Crystal & Space group & Theory & Result \\
\hline
Pd$_{6}$Ag$_{5}$As & Immm, No. 71 & r²SCAN & Pd 4d projected DOS at the Fermi level (states/eV per Pd atom) 0.23; Ag 4d projected DOS at the Fermi level (states/eV per Ag atom) 0.049; As 4s projected DOS at the Fermi level (states/eV per As atom) 0.069; As 4p projected DOS at the Fermi level (states/eV per As atom) 0.49 \\
Ti$_{6}$Ga$_{2}$C & P4/mmm, No. 123 & r²SCAN & Ti 3d projected DOS at the Fermi level (states/eV per Ti atom) 0.93; Ga 4s projected DOS at the Fermi level (states/eV per Ga atom) 0.009; Ga 4p projected DOS at the Fermi level (states/eV per Ga atom) 0.18; C 2p projected DOS at the Fermi level (states/eV per C atom) 0.077 \\
Pd8P2Te & C2/m & r²SCAN & Pd 4d projected DOS at the Fermi level (states/eV per Pd atom) 0.27; P 3p projected DOS at the Fermi level (states/eV per P atom) 0.39; Te 5s projected DOS at the Fermi level (states/eV per Te atom) 0.097; Te 5p projected DOS at the Fermi level (states/eV per Te atom) 0.49 \\
YPtGa$_{4}$ & P$\bar{1}$, No. 2 & r²SCAN & Y 4d projected DOS at the Fermi level (states/eV per Y atom) 0.44; Pt 5d projected DOS at the Fermi level (states/eV per Pt atom) 0.19; Ga 4s projected DOS at the Fermi level (states/eV per Ga atom) 0.041; Ga 4p projected DOS at the Fermi level (states/eV per Ga atom) 0.17 \\
Mg$_{2}$Pd$_{2}$Si$_{3}$ & C2/m, No. 12 & r²SCAN & Pd 4d projected DOS at the Fermi level (states/eV per Pd atom) 0.17; Si 3p projected DOS at the Fermi level (states/eV per Si atom) 0.33 \\
YbCuAs$_{2}$ & P4/nmm, No. 129 & r²SCAN & Yb 5d projected DOS at the Fermi level (states/eV per Yb atom) 0.28; Yb 4f projected DOS at the Fermi level (states/eV per Yb atom) 1.63; Cu 3d projected DOS at the Fermi level (states/eV per Cu atom) 0.21; As 4s projected DOS at the Fermi level (states/eV per As atom) 0.027; As 4p projected DOS at the Fermi level (states/eV per As atom) 0.45 \\
SrPdSb$_{2}$ & Cmcm, No. 63 & r²SCAN+rVV10 & Sr 4d projected DOS at the Fermi level (states/eV per Sr atom) 0.20; Pd 4d projected DOS at the Fermi level (states/eV per Pd atom) 0.27; Sb 5s projected DOS at the Fermi level (states/eV per Sb atom) 0.047; Sb 5p projected DOS at the Fermi level (states/eV per Sb atom) 0.39 \\
CaPdZn$_{2}$ & Cmcm, No. 63 & r²SCAN & Ca 3d projected DOS at the Fermi level (states/eV per Ca atom) 0.52; Pd 4d projected DOS at the Fermi level (states/eV per Pd atom) 0.14; Zn 3d projected DOS at the Fermi level (states/eV per Zn atom) 0.006 \\